Compound & Space group & System & Theory & Remark & Result \\
\hline
CuAu-ordered GaAlAs2 & P-4m2 & Cu on Al's site, an ordered alloy & HSE06 & this charge state isn't settled & distance from the Cu atom to its nearest neighbour, As (charge -2) 2.38 Å; displacement of the Cu atom from the lattice site (charge -2) 0.01 Å \\
In3AlAs4 & P-43m & Cu on In's site, an ordered alloy & HSE06 & - & distance from the Cu atom to its nearest neighbour, As (charge 0) 2.39 Å; displacement of the Cu atom from the lattice site (charge 0) 0.05 Å; distance from the Cu atom to its nearest neighbour, As (charge -1) 2.42 Å; displacement of the Cu atom from the lattice site (charge -1) 0.01 Å; distance from the Cu atom to its nearest neighbour, As (charge -2) 2.40 Å; displacement of the Cu atom from the lattice site (charge -2) 0.01 Å \\
zinc-blende aluminum arsenide & - & Cu substitutional on Al (CuAl) & r2SCAN & - & distance from the Cu atom to its nearest neighbour, As (charge -1) 2.39 Å; displacement of the Cu atom from the lattice site (charge -1) 0.02 Å; distance from the Cu atom to its nearest neighbour, As (charge -2) 2.37 Å; displacement of the Cu atom from the lattice site (charge -2) 0.00 Å \\
ZB gallium arsenide & - & Cu substitutional on Ga (CuGa) & r2SCAN & - & distance from the Cu atom to its nearest neighbour, As (charge -1) 2.35 Å; displacement of the Cu atom from the lattice site (charge -1) 0.01 Å; distance from the Cu atom to its nearest neighbour, As (charge -2) 2.34 Å; displacement of the Cu atom from the lattice site (charge -2) 0.02 Å \\